DFT results

TiMgBi2O6 [P2_1/c, #14] / r2SCAN / heat of formation -2.2 eV/atom
In2RhGd [Cmcm, #63] / r2SCAN / heat of formation -0.7 eV/atom
K2NiF4-type CoSr2O4 / r2SCAN / heat of formation -2.3 eV/atom
Sn2AgSe3 [P-3m1, #164] / r2SCAN+rVV10 / heat of formation -0.4 eV/atom